Calculations on the neutral Ta self-interstitial in Ta₃NbW₂C₃ (space group P3m1) (36-atom supercell, referenced to the pure elements) with r2SCAN yield an energy of formation of 9.08 eV.

With DD-PBE0, we obtain for CaPb₂SnTe₄ (space group P2/m) a calculated maximum gap around the Fermi energy of 0.764 eV and a calculated occupied-unoccupied gap of 0.764 eV.